Simulation summary

compound; symmetry; case; theory; remark; result
hexagonal TiB2; P6/mmm, #191; Mn_i migration; RPBE on r2SCAN geometries; "not checked against measurements; may not be converged with the cell's size"; dissolution energy of Mn at the rate-limiting saddle point (reference: bulk manganese) 8.55 eV
hexagonal ZrB2; P6/mmm, #191; Cd_i migration; r2SCAN; "not checked against measurements; may not be converged with the cell's size; a lower path may be missing"; dissolution energy of Cd at the rate-limiting saddle point (reference: bulk cadmium) 15.70 eV
tetragonal MoSi2; I4/mmm, #139; interstitial vanadium diffusion; r2SCAN; "not checked against measurements; may not be converged with the cell's size"; dissolution energy of V at the rate-limiting saddle point (reference: bulk vanadium) 6.72 eV